Calculated properties

[HSE06-D3(BJ)//r²SCAN+rVV10] amorphous SiO2 film surface with an areal OH density of 4.1/nm², reaction [C2H3O2]* + Ru(acac)2(CO)2 → [C2H3O2]Ru(acac)2(CO)* + CO (Ru(acac)2(CO)2 = bis(acetylacetonato)dicarbonylruthenium) at a full inhibitor layer of acetic acid (bound by AcOH + OH* → C2H3O2* + H2O; 3.4 per nm²), less one molecule per cell,, 1.45 nm² supercell (remark: not checked against measurements; one patch of a glass that a learned potential made; the separated products may be too high; the slab has a lower form): overall reaction energy, separated reactants to separated products = 0.38 eV
[optB88-vdW//r²SCAN+rVV10] TiN(111), with a full layer of F in the places of the next N, butanethiol adsorbed, 0.93 nm² cell (remark: not checked against measurements): non-dissociative adsorption energy (negative if bound) = -0.57 eV
[ωB97M-V/SMD//B3LYP-D4] acid hydrolysis of the Si–N bond of Si(OH)2-NH in the Si(OH)2NH(SiH2NH)2 ring (silicon nitride cluster model) with H3O⁺ in aqueous solution, explicit solvation by 3 further H2O, 1 mol dm⁻³ etchant, associative mechanism as an alternative to the lowest route found (remark: this method missed its lab check; ωB97M-V's Si-N barriers are far below those from measured etch rates): Gibbs free energy of activation ΔG‡ at 25 °C for the greatest climb from the reactants or any previously reached minimum = 45.0 kJ/mol
[transition-state theory on ωB97M-V//r²SCAN+rVV10] amorphous Al2O3 film surface with an areal OH density of 7.2/nm², reaction [C2H3O2]* + Mo(MeCp)(CO)2(NO) → [C2H3O2]Mo(MeCp)(CO)(NO)* + CO (Mo(MeCp)(CO)2(NO) = dicarbonyl(methylcyclopentadienyl)(nitrosyl)molybdenum) at a full inhibitor layer of acetic acid (bound by AcOH + OH* → C2H3O2* + H2O; 5.4 per nm²), less one molecule per cell,, at a gas pressure of 10 Pa, in a 1.11 nm² simulation cell (remark: not checked against measurements; an unconfirmed saddle; one patch of a glass that a learned potential made; the reference layer relaxed to a lower form; the slab has a lower form; with estimated vibrations): log10 of the net rate per site in s⁻¹ at 150 °C, ignoring competing reactions = -12.4, log10 of the net rate per site in s⁻¹ at 250 °C, ignoring competing reactions = -10.2, log10 of the net rate per site in s⁻¹ at 350 °C, ignoring competing reactions = -8.7
[r2SCAN meta-GGA] S substituting for Al at the Σ11 (113)[1-10] symmetric tilt grain boundary in L12 Al3Sc, segregant areal density 0.9 nm^-2 (remark: not checked against measurements): segregation energy from the same sort of site in bulk Al3Sc (negative if bound) at the most stable site = -1.01 eV
[rev-vdW-DF2//r²SCAN+rVV10] SiH3(NEt2) adsorbed on hydroxylated anatase TiO2(001), with 4.7 terminal OH per nm², associative (non-dissociative) adsorption at 0.78 nm⁻² (remark: not checked against measurements; the real surface's reconstruction is left out; at best metastable, as a reacted form is lower in r2SCAN+rVV10): Ead (negative values indicate attraction to the surface) = -0.51 eV
[r²SCAN+rVV10] amorphous InGaZnO4 with 6.9 OH per nm², reaction O-H* + O-Zr(NMe2)3* → (O)2Zr(NMe2)2* + HNMe2 (later ligand exchange; following O-H* + Zr(NMe2)4 → O-Zr(NMe2)3* + HNMe2; the grafted Zr is bonded to one O and one OH of the surface), 1.16 nm² cell (remark: one patch of a glass that a learned potential made; the saddle may be that of another motion): zero-point correction to the activation barrier (from an intermediate) = 0.01 eV
[PBE0-D3(BJ)/SMD//B3LYP-D4] reaction of the ZrO2 model cluster Zr(OH)3-OZr(OH)3 with two molecules of HF in water that breaks the Zr–O bond, extra explicit H2O: 3, etchant: 1 mol/L, preassociated, pathway: metal binds incoming ligand first (remark: this method missed its lab check; includes the metal's uptake of water; the metal may hold too few waters; forms with a further bridge, which can be much lower, were left out): reactant-complex free energy at 25 °C, referenced to the free reactants = -54.6 kJ/mol, activation free energy ΔG‡ from the isolated reactants to TS1 at 25 °C (H transfer with formation of the Zr-F bond) = -39.1 kJ/mol, Gibbs free energy of the first intermediate (bond intact, new non-water ligand on the metal) relative to the separated reactants at 25 °C = -105.7 kJ/mol, ΔG‡ of TS2 measured from the separated reactants at 25 °C (Zr–F formation with 2 H transfers) = -77.3 kJ/mol, G_rel of intermediate 2 after coordination of a new non-water ligand to the metal and before bond cleavage (25 °C, reference: separated reactants) = -148.6 kJ/mol, ΔG‡ of TS3 (step with 2 H transfers) with respect to the separated reactants at 25 °C = -100.4 kJ/mol
[optB88-vdW//rev-vdW-DF2] CHNH(ads) → CNH(ads) + H(ads) on HfSi(210) (Si termination, b < c < a setting) (remark: not checked against measurements): reaction energy with each species adsorbed separately = 0.42 eV
[LDA on r²SCAN geometries] CoAl in Pm-3m, antiphase boundary on (112), with a shift of 1/2[11-1], after sliding sideways from the ideal structure (remark: the same calculation in r2SCAN missed its lab check): fault energy per unit area = 1415 mJ/m²
[r2SCAN meta-GGA] C in Fd-3m, migration of the Fe interstitial, path: the lowest for long-range travel, charge +1 (remark: a rival form or path lies close; this method missed its lab check): activation energy for migration under hydrostatic strain, volume change -1.5% = 1.430 eV, activation energy for migration under hydrostatic strain, volume change +1.5% = 1.301 eV, migration energy at -2% biaxial strain in the (001) plane for the most favorable orientation = 1.534 eV, migration energy at +2% biaxial strain in the (001) plane for the most favorable orientation = 1.179 eV, Em under [110] uniaxial stress at -1% strain (most favourable orientation) = 1.538 eV, Em under [110] uniaxial stress at +1% strain (most favourable orientation) = 1.557 eV
[PBEsol on r²SCAN geometries] Re in P63/mmc, vacancy-mediated Cu diffusion, Re-site substitutional–vacancy pair, vacancy also on the Re site (remark: the same calculation in r2SCAN missed its lab check on differences between solutes): Ea for diffusion, equilibrium cv = 5.16 eV, diffusion activation energy at constant vacancy concentration = 1.67 eV